DFT results

Compound & Symmetry & Case & Method & Remark & Result \\
\hline
monoclinic HfZrO₄ (hafnium zirconate) & Pc, no. 7 & defect pair of a Ga-for-Hf substitution and a Si-for-Hf substitution (Ga_Hf–Si_Hf), polar orthorhombic phase, Hf and Zr in alternate (001) planes, charge -1, atom: Si with 4 O at 1.64 to 1.69 Å, part of the defect & HSE06 ΔSCF on r2SCAN geometries & such values missed their lab check; the frozen core may make Si's shifts 10 to 20% too large & core-level Si 2p binding-energy shift (relative to Si on Hf's site at charge 0) -0.40 eV \\
SiO₂ on (001)-oriented Si₀.₇₅Ge₀.₂₅ strained to match the silicon lattice & - & Si atom (bonded to 1 O at 1.68 Å and 2 Si at 2.37 to 2.41 Å; 1.4 Å from the defect's centre; 0.6 Å into the Si0.75Ge0.25 from the interface) at an O vacancy (charge 0; 0.2 Å into the Si0.75Ge0.25 from the interface) in a stack & HSE06 ΔSCF & atoms' shifts narrowly missed their lab check; one small model of the interface; the alloy is an ordered stand-in; the frozen core made Si's shifts 12% too large in test molecules & core-level Si 2p binding-energy shift (relative to the same atom without the defect) -0.67 eV \\